Simulation summary

With r2SCAN on HSE06 geometries, we obtain for a substitutional Au impurity at the Ge site in rutile germanium(IV) oxide (P42/mnm) (charge 0, spin 1/2, about C2h symmetry, nucleus: Au with 6 O at 1.96 to 2.10 Å, part of the defect and with the most spin) (remark: transition-metal guests' couplings missed their lab check; the orbital term is left out, and may be large) a ¹⁹⁷Au isotropic hyperfine coupling constant of -103 MHz and an axial hyperfine constant b of the ¹⁹⁷Au nucleus (where A∥ = a + 2b) of 18.9 MHz.

With LAK ΔSCF on r2SCAN geometries, we obtain for an added O atom (bonded to 1 Pt at 2.00 Å and 2 Hf at 2.06 to 2.07 Å; 1.9 Å into the monoclinic HfO2(010) from the electrode's outer plane) at interstitial O (1.9 Å into the monoclinic HfO2(010) from the electrode's outer plane) in a stack of monoclinic HfO2(010) with platinum(111) top and bottom electrodes (remark: atoms' shifts narrowly missed their lab check; one small model of the interface; the shift's zero is unsure by a few tenths of an eV) an O 1s CLS vs. the average BE 3–5.5 Å from the metal in defect-free m-HfO2(010) of -0.89 eV.

Calculations on a freestanding (011)-oriented HfO2 thin film 8 cation layers thick, cut from the ferroelectric orthorhombic Pca2_1 phase (polar c axis, 37 Å² surface cell with 3 H2O adsorbed per face and 1 H⁺ moved from the P+ face to the P− face) with r2SCAN+rVV10 (remark: not checked against measurements; the bare film is only metastable) yield an E_ads(H2O) per cell vs. the bare slab (negative = favourable) of -10.428 eV.

With rev-vdW-DF2, we obtain for solid V(C13H19)2 (C13H19 has SMILES C=C(C)[CH-]C1=CCC2CC1C2(C)C) (molecules packed in space group P212121, Z(primitive) = 8) (remark: this method missed its lab check on differences between like compounds; this functional's sublimation energies depend on the pseudopotentials) an energy of sublimation in the static-lattice approximation of 136.6 kJ/mol, a sublimation enthalpy at 298 K, estimated as the static lattice energy magnitude minus 2RT of 131.6 kJ/mol, an energy cost of breaking up the lattice into free molecules without geometry relaxation of 140.6 kJ/mol and a molecular relaxation energy (gas-phase minimum minus isolated molecule at its crystal geometry) of -4.0 kJ/mol.

With RPBE//rev-vdW-DF2, we obtain for the reaction SiH2Cl2* → SiH2Cl* + Cl* on Si-terminated PtSi(011) (axes b < a < c) precovered with 15.8 Si per nm² (1.58 nm² cell) (remark: the search may have missed a lower arrangement of the layer; the reactant is unbound in this method, so this means little) an activation energy from the adsorbed reactant of 0.70 eV.

Calculations on Au on Si's site next to Ga on Si's site in diamond cubic Si (Fd-3m) (charge +1, spin 1/2, about Cs symmetry, nucleus: Si with 3 Si at 2.34 to 2.37 Å and 1 Ga at 2.39 Å, 6.12 Å from the atom with the most spin) with r2SCAN on HSE06 geometries yield a Voronoi spin population of the atom of 0.033 electrons.

With r2SCAN molecular dynamics, we obtain for one impact of a neutral 50 eV Ar atom on amorphous SiO2 with fluorine, reconstructed (θ = 0° from the surface normal, impact parameter b = 0.56 Å (F, depth 1.4 Å) and 0.92 Å (Si, depth 2.3 Å), T_slab = 0 K, depth = 0 at the topmost host atom, negative above) (remark: the slab is thin for this impact; one trajectory, not a mean; a learned potential made the glass) a projectile depth d(t = 0.8 fs) of -1.81 Å, a projectile depth d(t = 5 fs) of -1.16 Å, a projectile depth d(t = 9.2 fs) of -0.52 Å, a projectile depth d(t = 13.7 fs) of 0.13 Å, a projectile depth d(t = 15.7 fs) of 0.38 Å and a projectile depth d(t = 19.9 fs) of 0.77 Å.

Calculations on the gas-phase ligand-exchange reaction Ti(CH3)Cl3 + SiH3N(CH3)2 → Ti(N(CH3)2)Cl3 + SiH3CH3 with ωB97M-V//ωB97X-D3(BJ) yield an Eckart tunnelling factor κ at 100 °C for the highest TS of 1.1, an Eckart tunnelling factor κ at 200 °C for the highest TS of 1, an Eckart tunnelling factor κ at 300 °C for the highest TS of 1 and an Eckart tunnelling factor κ at 400 °C for the highest TS of 1.

With HSE06+D3(BJ)//r2SCAN+rVV10, we obtain for a 4-atom Pt cluster on β-Si3N4(10-10) with 4.5 NH2 and 4.5 NH per nm² (lowest form found, unreacted with the surface) (remark: the same calculation in r2SCAN+rVV10 missed its lab check; rests on an intact structure that is metastable against reacting with the surface; the flat form isn't level) a cluster binding energy per atom with respect to atoms in vacuum (> 0 if bound) of 3.77 eV and a fragmentation energy, N → 2 + 2 atoms, both fragments adsorbed of 3.11 eV.

With harmonic transition-state theory on rev-vdW-DF2, we obtain for Al(CH3)3* dissociation to Al(CH3)2* + CH3* on Ru(0001) with 2.5 acac/nm² preadsorbed (1.59 nm² cell, acac: acetylacetonate) (remark: this method missed its lab check on clean surfaces' barriers; the barrier may be too low, as DFT didn't follow the whole path; any barrier to entering the layer is left out; the saddle is mainly another motion than the bond's breaking; may be too fast, as any rise to the separated fragments isn't counted) a log10 of the reactive uptake coefficient at 300 °C, excluding site blocking by the layer of -0.2.

With r2SCAN on HSE06 geometries, we obtain for Ga on Al's site next to Zn on Al's site in alpha-Al2O3 (R-3c) (charge 0, spin 1/2, about C1 symmetry) (remark: HSE06, which gave the structure, may spread the hole too far) a sum of Al atomic spin populations of -0.01 electrons, a sum of Ga atomic spin populations of 0.00 electrons, a sum of O atomic spin populations of 0.93 electrons and a sum of Zn atomic spin populations of 0.09 electrons.

Calculations on the reaction OH* → H* + O* on Al/Ru-terminated RuAl(110) with r2SCAN+rVV10//rev-vdW-DF2 (remark: not checked against measurements; the slab's lower magnetic state isn't used) yield a reaction energy E_rxn, non-interacting separate adsorbates of -0.80 eV.

With HSE06 on r2SCAN geometries, we obtain for an In atom (bonded to 6 O at 2.08 to 2.59 Å) in amorphous In-Ga-Zn oxide (In:Ga:Zn = 2:1:3) (defect-free, quenched sample 6) (remark: such values missed their lab check, which had only other elements; a learned potential made the glass; the sign means little, as η is near 1) an indium-115 quadrupolar coupling C_Q of 166 MHz.

Calculations on Ru on Zr's site in monoclinic ZrO2 (P21/c) (charge +2, spin 1, about C1 symmetry, nucleus: Ru with 7 O at 1.84 to 2.15 Å, part of the defect and with the most spin) with HSE (remark: not checked against measurements; the ground state is unsure) yield a ¹⁰¹Ru nuclear quadrupole coupling constant e²qQ/h of 111 MHz and an EFG asymmetry (V_xx − V_yy)/V_zz of 0.12.

Calculations on F at the CSL interface of Mo(110) with two graphene layers (lowest-energy site, 1 solute per 1.12 nm², 16:22 surface-cell match, 6.2° rotation, graphene strained -0.1% and -2.6%) with r2SCAN+rVV10 (remark: an idealized interface, with no sites tried inside the graphene) yield a closest F-Mo separation at the solute atom of 2.05 Å, a closest F-C separation at the solute atom of 2.24 Å, a Bader charge of the F solute of -0.76 e and a Voronoi volume of the F solute of 11.7 Å³.

Calculations on the second TS in the cleavage of the Hf-N linkage of the HfF3-NHHf(OH)3 cluster by HF in water, modelling the surface oxide on an Hf nitride (3 further explicit waters, etchant at 1 mol/L, a path on which the metal first binds the new group; at this point: Hf-N breaks) with B3LYP-D4/C-PCM yield a Hf–N distance to the leaving group of 3.480 Å and a magnitude of the imaginary wavenumber of 54 cm-1.

With HSE06 on r2SCAN geometries, we obtain for an O atom (bonded to 2 Ga and 1 Zn; 3.61 Å from the defect) at an O vacancy (charge 0; the missing O was bonded to 2 Ga and 1 Zn; nearest metals Ga at 1.4 Å, Ga at 1.7 Å, Zn at 2.3 Å, Ga at 3.1 Å and Ga at 3.1 Å) in amorphous Ga-Zn oxide (Ga:Zn = 2:1) (remark: such values missed their lab check; a learned potential made the glass) a ¹⁷O quadrupolar coupling constant C_Q of 5.83 MHz.

Calculations on interstitial O near the interface of amorphous Al2O3 on amorphous In3GaZn2O8 (0.3 Å into the amorphous Al2O3 from interface 1, bonded to 3 Al at charge 0, bonded to 3 Al + 1 In at charge -2) with HSE (remark: one site in one model; the defect moves or rebonds away from this site; this method missed its lab check) yield an E_t − E_v (0/-2), a-In3GaZn2O8 of 1.95 eV, an E_C − E_t (0/-2, a-In3GaZn2O8) of 0.31 eV, an E_t − E_v (0/-2), a-Al2O3 of 1.79 eV and an E_C − E_t (0/-2, a-Al2O3) of 3.64 eV.

With r2SCAN+rVV10, we obtain for an S vacancy near the interface between amorphous HfO2 and monolayer MoS2, HfO2 on top (1.5 Å into monolayer MoS2 from interface 1, site bonded to 3 Mo) (remark: one site in one model; one charge is only metastable; a nearby site is lower; a lower state of another sort isn't counted; a broken-symmetry spin state; the same calculation in HSE06 missed its lab check) a trap energy above the valence band of 1L MoS2, -1/-2 transition of 1.82 eV.

With PBEsol ΔSCF on r2SCAN+rVV10 geometries, we obtain for an F atom (bonded to Ge of the surface) of reacted NF3 (split into FN (on Ge and Si), F (on Si) and F (on Ge)) on dimerized (100) surface of Si0.5Ge0.5 with (2×1) periodicity and one chlorine atom adsorbed on each dimer atom (adsorption density 0.82 nm⁻²) (remark: not checked against measurements; one random arrangement of the alloy; other products may be lower) a ΔBE(F 1s) vs. F bonded to N in NF3(g) of -4.86 eV.

Calculations on Mg-doped Al Σ5 (210)[001] symmetric tilt grain boundary (fcc) (Al substitutional site, 2.0 Å off the boundary plane, 1 solute/0.89 nm²) with r²SCAN (remark: this method missed its lab check) yield a segregation energy ΔE_seg from a bulk Al substitutional site (negative if bound) of -0.14 eV.

Calculations on Si–O bond cleavage in SiF3-OSiH3 (a cluster model of SiO2) by OH⁻ in aqueous solution (explicit solvation by 2 further H2O, 1 mol dm⁻³ etchant, by an associative mechanism) with ωB97M-V/C-PCM//B3LYP-D4 (remark: this method missed its lab check) yield an activation free energy at 25 °C (largest rise from the reactants or any earlier minimum) of 73.7 kJ/mol and a log10 of the Eyring rate constant per bond (s⁻¹) at 25 °C and 1 M etchant of -0.1.

Calculations on a 6-atom manganese nucleus on the surface of monolayer MoSe2 (energetically best mounded or standing shape) with r2SCAN+rVV10 (remark: its magnetic state differs between methods) yield a closest Mn···Mn contact within the cluster of 2.63 Å, a shortest interatomic distance to Se in the surface of 2.52 Å, a q_B(cluster) of 1.79 e, a cluster net spin magnetic moment from Hirshfeld analysis of 8.2 Bohr magnetons and a cluster–support adhesion energy, E_adh (gas-phase cluster fixed in the adsorbed geometry as reference, positive for binding) of 3.36 eV.

Calculations on the removal of one surface atom as PBr3(g) on surface formed by adsorbing HBr on bare InP(110) at an areal density of 8.2 nm⁻² (in-plane supercell area: 1.47 nm2) with RPBE//r2SCAN+rVV10 (remark: not checked against measurements; a rebuilt layer, which a real surface needn't reach; an upper bound) yield an E_removal (easiest site found, any ligands from the surface) of 3.34 eV.